Crystal  Space group  Case  Functional  Result  expt.
TlSbS2  Pm  gap: HSE06, wavelength: 589, thickness: 500  r2SCAN with independent particles and HSE06's gap  electronic permittivity by independent particles 11.25  TlSbS2 (P-1): electronic permittivity = 10.732 (300 K, refractive index dispersion)
WMoS4  P-6m2  -  r2SCAN+D4 with independent particles and r2SCAN+D4's gap  electronic permittivity by independent particles 12.15; spread of the onset of absorption between polarisations 0.66 eV  -
Sn2NBr  C2/c  -  r2SCAN with independent particles and optB86b-vdW's gap  electronic permittivity by independent particles 9.00; spread of the onset of absorption between polarisations 0.30 eV  -
sulvanite-type Cu3TaS4  P-43m  -  r2SCAN+rVV10 with independent particles and HSE06's gap  electronic permittivity by independent particles 6.23; Abbe number 11.6; spread of the onset of absorption between polarisations 0.00 eV; limiting solar efficiency of a film 500 nm thick 1.3 %; absorption coefficient at 589 nm 0.00 per μm  -
KCuTiTe3  C2221  -  an independent-particle absorption spectrum (r2SCAN, shifted to HSE06's gap)  electronic permittivity by independent particles 7.45; long-wave birefringence by independent particles 0.291; long-wave refractive index by independent particles 2.73; spread of the onset of absorption between polarisations 0.10 eV; computed height of the onset of absorption above the band gap 0.24 eV  -
monoclinic GeAs  -  -  r2SCAN with independent particles and optB86b-vdW's gap  electronic permittivity by independent particles 18.34; spread of the onset of absorption between polarisations 0.48 eV  -
K2BeTe2 (potassium beryllium telluride)  Ibam  -  an independent-particle absorption spectrum (r2SCAN+rVV10, shifted to HSE06's gap)  electronic permittivity by independent particles 4.65; Abbe number 13.2; spread of the onset of absorption between polarisations 0.27 eV; computed height of the onset of absorption above the band gap 0.19 eV  -
SbTeI  P3m1  -  r2SCAN+rVV10 with independent particles and HSE06's gap  electronic permittivity by independent particles 13.84; spread of the onset of absorption between polarisations 0.03 eV; absorption coefficient at 589 nm 28.80 per μm  -
InGa2Al2Sb5 (indium gallium aluminum antimonide)  R3m  -  r2SCAN+rVV10 with independent particles and r2SCAN+rVV10's gap  electronic permittivity by independent particles 13.62; spread of the onset of absorption between polarisations 0.03 eV  -
BaSr2GeBr2  P-3m1  -  r2SCAN+rVV10 with independent particles and HSE06's gap  electronic permittivity by independent particles 8.63; spread of the onset of absorption between polarisations 0.19 eV; limiting solar efficiency of a film 30 nm thick 12.7 %; absorption coefficient at 589 nm 24.05 per μm  -
RuOs3Si4 (ruthenium osmium silicide)  R3  gap: HSE06, wavelength: 589, thickness: 500  r2SCAN with independent particles and HSE06's gap  electronic permittivity by independent particles 20.19  -
Hg3GeF6  P2/m  -  an independent-particle absorption spectrum (r2SCAN, shifted to HSE06's gap)  electronic permittivity by independent particles 5.25; computed height of the onset of absorption above the band gap 0.49 eV  -
Ca2P2Se6  P2_1/c  -  r2SCAN with independent particles and HSE06's gap  electronic permittivity by independent particles 6.27; Abbe number 11.8; spread of the onset of absorption between polarisations 0.13 eV; limiting solar efficiency of a film 500 nm thick 2.2 %; absorption coefficient at 589 nm 0.00 per μm  -
Hg8Sb3O4F15  P-1  -  r2SCAN with independent particles and HSE06's gap  electronic permittivity by independent particles 3.55; Abbe number 12.4; spread of the onset of absorption between polarisations 0.31 eV; limiting solar efficiency of a film 500 nm thick 2.1 %; absorption coefficient at 589 nm 0.00 per μm  -
Na5As2H  I4_1md  -  r2SCAN with independent particles and r2SCAN's gap  electronic permittivity by independent particles 6.58; spread of the onset of absorption between polarisations 0.37 eV  -
Mo2CF2  P-3m1  -  an independent-particle absorption spectrum (r2SCAN, shifted to HSE06's gap)  electronic permittivity by independent particles 24.81; spread of the onset of absorption between polarisations 0.02 eV; absorption coefficient at 1310 nm 10.91 per μm; birefringence at 1310 nm 4.444; refractive index at 1310 nm 8.16; computed height of the onset of absorption above the band gap 0.09 eV  -